Computed values

Calculations on an In atom (bonded to 6 O at 2.14 to 2.29 Å) in amorphous In-Zn-O with In:Zn = 5:1 (sample 1, generated by quenching, no defect introduced) with r²SCAN with semicore states (remark: such values missed their lab check, which had only other elements; a learned potential made the glass) yield a quadrupole coupling C_Q of ¹¹⁵In of 241 MHz.
With DFT (r2SCAN), we obtain for the polar o-phase of ZrO2 (space group Pca2_1) doped with Mo at 12.5% of cation sites and charge-balanced by vacancies on 6.25% of cation sites (stress-free, Zr26Mo4O64 SQS supercell, one configuration) (remark: not checked against measurements) a lattice constant a of 5.336 Å, a lattice constant b of 5.051 Å and a lattice constant c of 5.106 Å.
With HSE06 at r²SCAN's lattice, we obtain for interstitial H complexed with a Sn-for-Ga substitution (H_i–Sn_Ga) in β-gallium oxide (charge 0, at a 6-fold site of Ga, Cs symmetry, local vibrational mode: the 3rd highest of 3, a bend or wag of H across its bonds to Ga and Ga) a harmonic wavenumber of 1049 cm-1.
With PW6B95-D3(BJ)//ωB97X-D3(BJ), we obtain for the reactant complex of the gas-phase ligand exchange ZrF4 + Zn(C2H5)2 → Zr(C2H5)F3 + Zn(C2H5)F (singlet) (remark: not checked against measurements) an enthalpy at 298 K relative to the separated reactants of -22.3 kJ/mol.
Calculations on CaIrSi3 in I4mm (r²SCAN geometry) with PBEsol + Boltzmann transport with a constant mean free path (remark: the same calculation in r2SCAN missed its lab check) yield an ordinary weak-field Hall coefficient at 295 K (negative if electron-like) (field along a) of 2.85 ×10⁻¹⁰ m³/C, an ordinary weak-field Hall coefficient at 295 K (negative if electron-like) (field along c) of 0.404 ×10⁻¹⁰ m³/C and an ordinary weak-field Hall coefficient at 295 K (negative if electron-like) (averaged over directions) of 2.04 ×10⁻¹⁰ m³/C.
With transition-state theory on r²SCAN+rVV10, we obtain for the reaction Si-C + HBr → Si-Br + H-C of one molecule with one Si-C bond in amorphous SiBCN with 8% H (modelled as Si28B24N54C8H10) (at one 1.93 Å bond picked for a low transition state, with the attacked Si bonded to 3 N and 1 C, and the leaving C to 2 B and 2 Si at angles of 95°, 112° and 129° to the bond) (remark: not checked against measurements; the glass is a bond-switching model; this glass's gap and easiest reactions may be those of defects; no tunnelling or back reaction) a log10 of the rate constant in s⁻¹ (once the molecule is beside the bond, 400 °C) of 0.8, a log10 of the rate per bond in s⁻¹ (in equilibrium with the gas at 1 bar, 400 °C) of -2.6, a log10 of the rate constant in s⁻¹ (once the molecule is beside the bond, 900 °C) of 5.7 and a log10 of the rate per bond in s⁻¹ (in equilibrium with the gas at 1 bar, 900 °C) of 0.9.
With ωB97M-V//ωB97X-D3(BJ), we obtain for the reaction TiCl(NH2)(g) + e⁻ → Ti(NH2)⁺(g) + Cl(g) + 2e⁻ (remark: not checked against measurements) a thermochemical threshold energy at 0 K of 11.25 eV.
Calculations on a surface Rh atom (bonded to H and 9 Rh, and to C of the adsorbate; level with the adsorbate-free surface's top heavy atom) beside intact adsorbed Ta(NMe2)5 on clean Rh(111) (adsorbate coverage of 1.01 per nm²) with RPBE ΔSCF on r²SCAN+rVV10 geometries (remark: its lab check passed, but had no case like this; at best metastable, as a reacted form is lower) yield a core-level Rh 3d5/2 binding energy (from the Fermi level, calibrated to one measured line) of 306.90 eV and a core-level Rh 3d5/2 binding-energy shift (relative to the substrate's own line) of -0.32 eV.
Calculations on BF adsorbed on Mo(321) with an B precoverage of 23.4 nm⁻² (A = 1.11 nm²) with rev-vdW-DF2 (remark: the layer has a lower arrangement that the search missed) yield a net Bader charge on the adsorbate of 0.07 e, a work function change on adsorption of 0.22 eV and a highest harmonic wavenumber of the adsorbate of 1194 cm-1.
With r²SCAN+rVV10, we obtain for one CO2 molecule in organosilicate glass (SiCOH) with one methyl group to three Si (modelled as Si30C10O55H30) (at one cell's bottleneck, centred 2.33 Å from the nearest atom of the undisturbed glass, closest contact O to H 2.23 Å, at the transition state) (remark: the glass is a bond-switching model) a harmonic wavenumber of the guest with the glass held still (7th highest mode) of 70 cm-1 and a harmonic wavenumber of the guest with the glass held still (8th highest mode) of 50 cm-1.
Calculations on gaseous SiH3(NSi2H6) (name: trisilylamine (TSA)) with CCSD(T)//ωB97X-D3(BJ) (remark: not checked against measurements; the ion is at best metastable) yield an adiabatic electron affinity of -0.76 eV and an anion vertical detachment energy of 0.99 eV.
With scalar-relativistic ωB97M-V, we obtain for a single gas-phase pair of neutral F and Se atoms (most stable electronic state found, E = 0 for the dissociated atoms) (remark: not checked against measurements) an interaction energy (0.45 Å apart) of 847.8 eV, an interaction energy (0.5 Å apart) of 624.1 eV, an interaction energy (0.6 Å apart) of 361.0 eV, an interaction energy (0.7 Å apart) of 216.4 eV, an interaction energy (0.8 Å apart) of 126.1 eV and an interaction energy (0.9 Å apart) of 71.31 eV.